DFT results

With HSE06, we obtain for the point defect Fᵢ in InGaZnO₄ (P2/m) (Ga and Zn ordered in rows, charge +2, spin 3/2, about Cs symmetry, nucleus: Zn with 5 O at 1.95 to 2.24 Å, 4.98 Å from the atom with the most spin, mean of 2 alike) (remark: the isotropic part lacks core polarization) a zinc-67 hyperfine interaction along the principal axis of weakest coupling of -7.57 MHz, a middle ⁶⁷Zn A-tensor principal value (ordered by magnitude) of -8.74 MHz and a largest-magnitude principal value of the ⁶⁷Zn hyperfine tensor of -9.50 MHz. Calculations on the point defect C_O in ZnO (charge -1, spin 1/2, about C1 symmetry, nucleus: Zn with 1 C at 1.95 Å and 3 O at 1.99 to 2.03 Å, 1.95 Å from the atom with the most spin) with HSE06 (remark: the isotropic part lacks core polarization) yield a zinc-67 hyperfine interaction along the principal axis of weakest coupling of 35.9 MHz, a middle ⁶⁷Zn A-tensor principal value (ordered by magnitude) of 37.1 MHz and a largest-magnitude principal value of the ⁶⁷Zn hyperfine tensor of 55.4 MHz.